Simulation summary

hexagonal TlFe<sub>3</sub>Ge<sub>2</sub> (No. 191) by r²SCAN (remark: not the ground state) -> mean density of states in a window of roughly ±0.2 eV centred on E<sub>F</sub> 0.506 states/eV per atom, degree of spin polarisation around E<sub>F</sub> -29.46 %, maximum local spin moment 2.346 Bohr magnetons
Hf2OCl5 (I4/mmm) by r²SCAN -> mass per unit volume 4.179 g/cm3, mean nearest-neighbour distance 2.287 Å, length of lattice vector a 6.999 Å, lattice constant c 8.925 Å, mean distance between the chlorine site and the 2 closest atoms 2.501 Å
tetragonal Pt<sub>2</sub>USi<sub>2</sub> (No. 139) by HSE12 -> magnetic moment 0.12 μB/atom
RhAu8 (I4/mmm) by PBEsol -> heat of formation 0.05 eV/atom
hexagonal In<sub>2</sub>AuNi<sub>3</sub> (No. 191), -1.6% biaxial strain in the (0001) plane by r²SCAN -> length of lattice vector a 5.059 Å, lattice constant c 4.412 Å, mass per unit volume 10.23 g/cm3, mean nearest-neighbour distance 2.568 Å, shortest Au–X distance (X in the first shell) 2.529 Å, maximum first-shell bond length around gold 2.529 Å
orthorhombic SnCaSb<sub>2</sub>O<sub>8</sub> (No. 65) by PBEsol -> hole eff. mass (directional harmonic avg.) 1.610 mₑ
CrB-type NbB by OFR2 -> power reflection coefficient at 589 nm 52.83 %, refractive index at a wavelength of 589 nm 3.206, imaginary part of the refractive index at 589 nm 3.082, refractive index at a wavelength of 193 nm 2.035, imaginary part of the refractive index at 193 nm 2.427
monoclinic CsH<sub>3</sub>Cd<sub>2</sub>S<sub>2</sub>O<sub>10</sub> (No. 12) by PBEsol+D3(BJ) (remark: doubtful: it includes the strain energy of another functional's geometry) -> heat of formation -1.49 eV/atom
CdPb4S5 (I4/mmm), -1% uniaxial strain along [100] by GW (G0W0 from HSE06) -> calculated VBM–CBM gap 1.29 eV
monoclinic CdAsP (No. 5), at 0.5 GPa by SCAN+rVV10 -> volume 20.8 A^3/atom
tetragonal Cu<sub>3</sub>SbTe<sub>4</sub> (No. 121) by PET-MAD-S 1.6 (machine-learned potential) -> heat of formation -0.09 eV/atom
tetragonal PdHf (No. 129), +3% biaxial strain in the (110) plane, other dimensions held by LDA -> mean density of states in a window of roughly ±0.2 eV centred on E<sub>F</sub> 0.964 states/eV per atom, Fermi velocity averaged over the Fermi surface 2.261 10⁵ m/s
trigonal Sn<sub>3</sub>Cu<sub>7</sub>Au<sub>2</sub> (No. 156) by SevenNet-0 (machine-learned potential) -> lowest zone-center optical phonon frequency (negative if imaginary) 24.39 cm^-1
tetragonal PtPd<sub>3</sub>Y<sub>4</sub> (No. 123) by N12-SX -> calculated VBM–CBM gap 0.00 eV
monoclinic CHN<sub>5</sub>Te<sub>3</sub> (No. 9) by PBEsol -> calculated VBM–CBM gap 0.00 eV
orthorhombic Au<sub>2</sub>TlKI<sub>4</sub> (No. 23), -2.4% biaxial strain in the (010) plane by MN12-SX -> m<sub>e</sub>* 0.88 mₑ